zinc-blende BP (F-43m, no. 216), O interstitial (O_i), neutral charge state / HSE06 (partly with r2SCAN force constants) + T-matrix (remark: not checked against measurements; from a small supercell, whose images affect the defect strongly) / lowest phonon scattering resonance frequency (sharp or broad) from phase-shift analysis 3.8 THz
gaseous MoCp(CO)(NO), name: carbonyl(cyclopentadienyl)(nitrosyl)molybdenum / G0W0@ωB97X-D3(BJ)//ωB97X-D3(BJ) (remark: not checked against measurements) / binding energy of occupied level 19, counted from the highest, with levels of like energy grouped 34.5 eV
magnesium-doped Hf0.5Zr0.5O2 in the polar Pca2_1 phase, Mg on 3.12% of cation sites with compensating V_O on 1.56% of O sites, (001) thin film, in-plane biaxial strain +3%, one Zr16Hf15MgO63 quasirandom supercell, homogeneous ferroelectric switching along the Pbcm path in which O²⁻ penetrates the cation planes / PBEsol (remark: the same calculation in r2SCAN+rVV10 missed its lab check; real films switch at far lower fields) / Ec,int from the path's maximum slope, forward direction 15.2 MV/cm / homogeneous-switching coercive field from the path's steepest slope, backward 15.3 MV/cm
subsurface F_i in Mo(110), weakest-bound of 6 F_ads per cell (10.7 nm⁻²) taken to its lowest-energy site with depth between 2.15 and 4.3 Å, the rest remaining F_ads / BEEF-vdW on rescaled rev-vdW-DF2 geometries (remark: the same calculation in rev-vdW-DF2 missed its lab check on pure metals) / ΔE relative to on-surface F 4.63 eV
ZnTe (F-43m) with 6.25% of the Te atoms replaced by N (1.1×10²¹ cm⁻³), periodically arranged neutral impurities, cell dimensions from r2SCAN+rVV10 for the undoped crystal, no spin-orbit interaction / r²SCAN (remark: not checked against measurements) / ΔE_VBM (doped minus undoped, host cores aligned) -0.030 eV / band-unfolding weight of the VBM state 89 % / N contribution to the valence band maximum 2.7 % / ΔE_CBM (doped minus undoped, host cores aligned) -0.593 eV / spectral weight retained by the conduction band edge 74 % / nitrogen character of the conduction band edge 6.2 %
alpha-Al2O3 (R-3c, no. 167), Y-Zr pair (YAl–ZrAl), charge -1, spin 1, about C1 symmetry, nucleus: O with 3 Al at 1.82 to 2.06 Å and 1 Y at 2.23 Å, 3.34 Å from the atom with the most spin / HSE06 / Fermi contact hyperfine coupling a_iso of ¹⁷O -4.65 MHz / uniaxial hyperfine constant b of the oxygen-17 nucleus (A∥ = a + 2b) -1.45 MHz / ¹⁷O quadrupole coupling constant 3.21 MHz / EFG asymmetry parameter η 0.57 / N↑ − N↓ in the atom's Voronoi cell 0.040 electrons / spin-up minus spin-down s occupation in the atom's PAW sphere 0.001 electrons
the aqueous cleavage of the Si-O bond of Si(OH)F2-OH by HF2⁻ with NH4⁺, 3 further explicit waters, etchant at 1 mol/L, its parts already together, associative path / PBE0-D3(BJ)/SMD//B3LYP-D4 (remark: this method missed its lab check) / G_rel of the reactant complex (RC) at 25 °C, with the infinitely separated reactants set to zero 3.8 kJ/mol / Gibbs free energy difference ΔG at 25 °C of transition state 1 (Si-F formation accompanied by H transfer) with respect to the sum of the isolated reactants 31.7 kJ/mol / relative Gibbs energy of intermediate 1 (adduct, 25 °C, separated reactants = 0) -7.4 kJ/mol / G_rel of intermediate 2 (adduct, 25 °C, reference: reactants at infinite separation) 6.9 kJ/mol / Gibbs energy ΔG of the Si–O bond-breaking transition state TS3 at 25 °C referenced to infinitely separated reactants 29.6 kJ/mol / ΔG(separated reactants → product complex) at 25 °C -17.2 kJ/mol
In2O3 in the amorphous state, In atom (bonded to 6 O; 3.94 Å from the defect) at interstitial H (charge -1; as a hydroxyl; nearest metals In at 2.5 Å, In at 2.6 Å, In at 2.7 Å, In at 2.9 Å and In at 3.0 Å) / r²SCAN (remark: such values missed their lab check, which had only other elements; a learned potential made the glass; it may ionize in a larger cell; metals trap two of the electrons, and in HSE06 such forms are almost never as stable as charge +1; the sign means little, as η is near 1) / ¹¹⁵In nuclear quadrupole coupling constant (C_Q) -140 MHz / EFG asymmetry parameter η 0.90
initially bare monoclinic WO3(001), after replacing 0.9 O per nm² by 2 F each, 1.08 nm² cell / r2SCAN+rVV10 / back bonds broken per computational cell 0
a bilayer of SnSSe (Se-Sn-S from the bottom) on SnSe2 in AbC AbC stacking, sites lettered from the bottom, anions in capitals, strained to a common lattice / r2SCAN+rVV10 (remark: not checked against measurements) / vertical separation between the closest atomic planes of neighboring layers 3.152 Å / potential step (top vacuum minus bottom vacuum) -301.3 mV / rigid-layer shear mode frequency 16.3 1/cm / interlayer breathing mode of rigid layers 26.9 1/cm / areal density of electrons transferred from the bottom to the top layer 0.02 ×10¹² cm⁻²
pristine In0.5Ga0.5As(110), etch step *GaCl + HCl(g) → *GaCl-Cl + H (on 1 As), where Cl is shared with In (HCl splitting its H-Cl bond; once the site has reacted with 1 HCl), A_cell = 1.46 nm² / r2SCAN+rVV10 (remark: the alloy is an ordered stand-in) / change in outward dipole moment per cell from the initial surface to the adsorbed products -0.06 e Å
amorphous 3:1:1 indium-gallium-zinc oxide, O atom (neighbours In at 2.09 Å (which has 4 O), In at 2.10 Å (5 O), Ga at 2.10 Å (5 O), In at 2.15 Å (6 O); 2.67 Å from the defect) at an O vacancy with one H 2.2 Å away (charge -1; as H on metal; the missing O was bonded to 4 In; the metals nearest to the vacant site are In at 1.8 Å, In at 2.0 Å, In at 2.4 Å, In at 2.6 Å and In at 3.7 Å) / LAK on r2SCAN geometries (remark: such values missed their lab check; a learned potential made the glass; it may ionize in a larger cell; metals trap two of the electrons, and in HSE06 such forms are almost never as stable as charge +1) / ¹⁷O NMR quadrupolar coupling parameter C_Q -1.54 MHz / EFG asymmetry parameter η 0.54
Ni(PF3)3* dissociation to Ni(PF3)2* and PF3* on the mixed Ni/Si termination of NiSi(010) (b < a < c setting) / rev-vdW-DF2 / breaking Ni-P bond distance at the TS 2.52 Å / rigid-slab imaginary frequency at the first-order saddle point, given as a positive number 52 1/cm / Bader charge on the adsorbate in the transition state (net) -0.56 e / ZPE difference between transition state and initial state -0.04 eV
bilayer of HfSSe (S-Hf-Se from the bottom) with its upper layer shifted 5/6 of the cell's long diagonal from AbC CaB stacking, stacking written bottom to top (capitals = anions), AbC AbC at 1/3 / r2SCAN+rVV10 (remark: not checked against measurements) / E − E(AbC AbC) 52.12 meV per unit cell / vertical separation between the closest atomic planes of neighboring layers 3.455 Å / potential step (top vacuum minus bottom vacuum) -110.0 mV
HfO2 (Pca21), F on O's site next to La on Hf's site, charge -1, spin 1/2, on the O site with 3 Hf at a mean 2.10 Å, about C1 symmetry, nucleus: O with 3 Hf at 2.08 to 2.17 Å and 1 La at 2.77 Å, 2.17 Å from the atom with the most spin / PBEsol on HSE06 geometries (remark: this charge is never the stable one; the electron may be partly the host's own) / Fermi contact hyperfine coupling a_iso of ¹⁷O -9.52 MHz / uniaxial hyperfine constant b of the oxygen-17 nucleus (A∥ = a + 2b) -5.01 MHz / ¹⁷O quadrupole coupling constant 1.26 MHz / N↑ − N↓ in the atom's Voronoi cell 0.066 electrons
gas-phase abstraction MoHCp(CO)3 + CH3 → MoCp(CO)3 + CH4 / transition-state theory with Eckart tunneling on PW6B95-D3(BJ)//ωB97X-D3(BJ) (remark: not checked against measurements; overstated, as the saddle lies below the reactants) / log₁₀ of the rate coefficient in cm³ molecule⁻¹ s⁻¹ at 100 °C in the high-pressure limit -12.3 / log₁₀ of the rate coefficient in cm³ molecule⁻¹ s⁻¹ at 200 °C in the high-pressure limit -12.3 / log₁₀ of the rate coefficient in cm³ molecule⁻¹ s⁻¹ at 300 °C in the high-pressure limit -12.3 / log₁₀ of the rate coefficient in cm³ molecule⁻¹ s⁻¹ at 400 °C in the high-pressure limit -12.3
amorphous 2:3:1 indium-gallium-zinc oxide, O atom (neighbours Ga at 1.82 Å (which has 4 O), In at 2.06 Å (6 O), In at 2.20 Å (4 O); 2.41 Å from the defect) at an O vacancy with one H 2.6 Å away (charge -1; as H on metal; the missing O was bonded to 3 In; the metals nearest to the vacant site are In at 1.5 Å, In at 2.0 Å, In at 2.3 Å, Ga at 3.1 Å and Zn at 3.2 Å) / LAK ΔSCF on r2SCAN geometries (remark: not checked against measurements; a learned potential made the glass; metals trap two of the electrons, and in HSE06 such forms are almost never as stable as charge +1; without the cell's charged background, about 0.2 eV higher per unit of positive charge) / O 1s BE shift vs. mean O BE of the defect-free film -0.76 eV
Nb/N co-doped SrZrO3 perovskite (1 Nb replacing Zr and 1 N replacing O per 8 f.u.), lowest-energy configuration found, zero stress, space group P1, pseudocubic axes with a ≤ b ≤ c / r2SCAN+rVV10 (remark: this method missed its lab check; the cell is polar, so this may be a frozen ferroelectric's response) / soft-mode frequency along the a axis 120 1/cm / frequency of the soft mode polarized along b 202 1/cm / soft-mode frequency along the c axis 216 1/cm / a-axis soft-mode contribution normalized to the a-axis ionic dielectric constant 0.17 / soft-mode fraction of the ionic dielectric constant along b 0.19 / soft-mode share of the c-axis lattice permittivity 0.15
La,H-codoped t-Hf0.5Zr0.5O2 (P42/nmc) with 3.12% La on the cation sublattice and 1.56% H on the anion sublattice, no applied stress, one SQS realization with cell contents Zr16Hf15LaO63H / r²SCAN (remark: the same calculation in r2SCAN+rVV10 missed its lab check) / total energy relative to the ferroelectric orthorhombic phase (Pca21) 56.3 meV per formula unit
P-3m1 hexagonal La2O3 (11-20) film, free-standing, 9 cation layers, indices based on a 3.9 × 3.9 × 6.1 Å unit cell, bare surfaces / r2SCAN+rVV10 (remark: not checked against measurements) / effective co-ordination number of cation layer 1, counting inwards from each face and averaging the two 4.1 / effective co-ordination number of cation layer 2, counting inwards from each face and averaging the two 6.4 / effective co-ordination number of cation layer 3, counting inwards from each face and averaging the two 6.1 / effective co-ordination number of cation layer 4, counting inwards from each face and averaging the two 5.9 / effective co-ordination number of cation layer 5, counting inwards from each face and averaging the two 6.0
one cadmium atom on an unsupported, defect-free monolayer of 1T-HfS2 / rev-vdW-DF2 on r2SCAN+rVV10 geometries (remark: not checked against measurements; may not be converged) / cross-layer diffusion barrier starting at the landing site 4.71 eV
reaction Cu(acac)2(g) + 15 H2O2(g) → Cu(s) + 2 CH2CO(g) + 6 CO2(g) + 20 H2O(g), acac: acetylacetonate / ωB97M-V with measured sublimation enthalpies (remark: this method missed its lab check) / ΔHr at 298 K -46.58 eV
α-cristobalite SiO2(101) with 4.9 single silanols per nm², band of the Si-O stretch of OH bonded to Si (one mode per cell) at the reacting site after the step O-HfCl3* + H2S → O-HfCl2(SH)* + HCl (earlier: HfCl4 binds at O-H and loses Cl as HCl), 1.6 nm² cell / r2SCAN+rVV10 (remark: the product may have lower forms) / average length of the stretching bonds 1.615 Å / Cartesian IFC between the bonded atoms in the bond direction 28.2 eV/Å² / fraction of the band's vibrational character from the assigned motion 75 %
Cu2O (Pn-3m), Cl on O's site next to Cl on O's site, charge -2 / r²SCAN / net Bader charge of one copper atom located 1.2 Å from the centre of the defect 0.30 e / net Bader charge of one copper atom located 1.7 Å from the centre of the defect 0.37 e / net Bader charge of one copper atom located 1.8 Å from the centre of the defect 0.32 e / q_Bader(Cu) for one atom 3.0 Å from the defect center (lower of 2 distinct values at this distance) 0.22 e / Bader charge on a single Cu atom at 3.0 Å from the defect centre, the higher of 2 distinct values there 0.55 e / net Bader charge of one oxygen atom located 3.1 Å from the centre of the defect -1.11 e